DFT results

## VMo2N3 [P-6m2]
SevenNet-0 (machine-learned potential) results
elastic stiffness coefficient c44: 60.29 GPa
Poisson's ratio (Hill): 0.355
longitudinal wave velocity of the polycrystalline aggregate: 7.332 km/s
transverse wave speed cT in a polycrystalline solid: 3.478 km/s
θD^el: 544.9 K

## Sc5AlN6 [C2/m]
r2SCAN results
harmonic mean of the directional hole effective masses: 0.394 m0